r²SCAN with HSE06 band edges gives a tin-for-phosphorus substitution ($\mathrm{Sn_{P}}$) in GaP (remark: this method missed its lab check) a highest stable charge of 1 e and a lowest stable charge of -1 e.
r²SCAN ΔSCF on r²SCAN+rVV10 geometries predicts that an O atom (bonded to C and Al, and to Al of the surface) of intact adsorbed AlMe2(OiPr) on a-Al$_{2}$O$_{3}$ functionalized with OH at 7.2 groups/nm² (coverage 0.90 per nm²) (remark: its lab check passed, but had no case like this; one small patch, and a learned potential made the glass; the surface is metastable, as it has a lower form; a bond of the surface opens) has a core-level O 1s binding energy (from the vacuum level of the adsorbate-free surface, calibrated to one measured line) of 537.11 eV, a core-level O 1s binding-energy shift (relative to the substrate's own line) of 1.08 eV, an initial-state part of the O 1s shift (relative to the substrate's own line) of 0.89 eV and a final-state (screening) part of the O 1s shift (relative to the substrate's own line) of 0.19 eV.
rev-vdW-DF2 gives an adlayer of atomic Al on Al-terminated NiAl(100) (1.0 nm² cell) a work function (16.1 per nm²) of 4.20 eV and a mean Bader charge per adsorbate (16.1 per nm²) of 0.01 e.
PBEsol ΔSCF on r²SCAN geometries gives a platinum-for-zirconium substitution ($\mathrm{Pt_{Zr}}$) in m-ZrO$_{2}$ (charge -2, atom: O with 1 Pt at 2.05 Å and 3 Zr at 2.15 to 2.23 Å, 2.1 Å from the defect) (remark: such values missed their lab check) a core-level O 1s binding-energy shift (relative to the same site in the perfect crystal) of 0.12 eV and a core-level O 1s binding-energy shift (relative to the mean over O's sites in the perfect crystal) of 0.35 eV.
r²SCAN gives O vacancy in low-density a-InGaZnO$_{4}$ (density 4.75 g/cm³) (168-atom sample no. 5) (remark: a learned potential made the glass; not checked against measurements; the RPA puts such levels lower in energy) a transition level below conduction band (+2/0, between each charge's most stable site) of 0.07 eV.
r²SCAN on HSE06 geometries gives a boron self-interstitial ($\mathrm{B_{i}}$) in zinc-blende BN (charge +2, spin 1/2, about C3v symmetry, nucleus: N with 4 B at 1.57 Å, 2.26 Å from the atom with the most spin) (remark: this charge is never the stable one; in a test radical the isotropic part was over 25% off the all-electron value) an isotropic ¹⁴N hyperfine coupling a of 17.7 MHz and an axial ¹⁴N hyperfine coupling b (A∥ = a + 2b) of 0.48 MHz.
HISS gives substitutional N at the O site in a-InGaZnO with In:Ga:Zn = 3:1:1 (at an O site originally bonded to In at 2.10 Å, In at 2.18 Å, In at 2.23 Å, In at 2.40 Å) (remark: a learned potential made the glass; not checked against measurements, and a related check on crystals missed; one site in one model) a transition level below conduction band (+1/-1) of 1.59 eV and a transition level above valence band (+1/-1) of 1.64 eV.
rev-vdW-DF2 gives a single Pd atom adsorbed on the bare Ta-terminated θ-TaN(0001) surface (remark: the same calculation in r2SCAN+rVV10 missed its lab check on barriers) a hopping diffusion barrier in the easiest direction of 0.400 eV.
ωB97M-V//ωB97X-D3(BJ) predicts that the gas-phase reaction WCl$_{5}$ + HCOOH → W(HCOO)Cl$_{4}$ + HCl (remark: this method missed its lab check on activation energies; strong spin-orbit coupling is left out) has an activation enthalpy at 298 K (from separated reactants, doublet path) of -1.3 kJ/mol.
r²SCAN+rVV10 predicts that the band of the antisymmetric N-H stretch of NH2 bonded to Si (4 modes per cell) at the reacting site after the step N-H* + HfCl4 → N-HfCl3* + HCl on NH$_{2}$-functionalized (101) face of α-cristobalite SiO$_{2}$ (4.9 groups/nm²) (1.6 nm² cell) (remark: such values missed their lab check in r2SCAN+rVV10; one of several forms of this termination; the product may have lower forms) has a harmonic wavenumber of the band's lowest mode of 3558 cm-1 and a harmonic wavenumber of the band's highest mode of 3593 cm-1.
transition-state theory on r²SCAN-D4//PBE0-D3(BJ) with Lindemann falloff predicts that the gas-phase reaction Si2H6 → SiH3SiH + H2 (remark: the same calculation in ωB97M-V missed its lab check on main-group rates; the saddle lies below the separated products; the program warned about an electronic state) has a log10 of the rate constant in s⁻¹ (300 °C, in 100 Pa of N2) of -5.7.
LDA on r²SCAN+rVV10 geometries predicts that the 180° domain wall on (31-40) in wurtzite SiC (an IDB* with a kink every 3½ cells, whose step moves those kinks, at -2% biaxial strain across the polar axis) (remark: not checked against measurements) has a wall energy of 604.5 mJ/m² and a barrier for the whole wall to move one step of 302.0 mJ/m².